CrNiRuGa (F-43m) | r2SCAN | n(Cr 3d) per atom summed over filled states: 5.0 | DOS-weighted average of E − EF over occupied Cr 3d states: -2.22 eV | n(Ni 3d) per atom summed over filled states: 8.8 | DOS-weighted average of E − EF over occupied Ni 3d states: -2.48 eV | n(Ru 4d) per atom summed over filled states: 7.5 | DOS-weighted average of E − EF over occupied Ru 4d states: -2.83 eV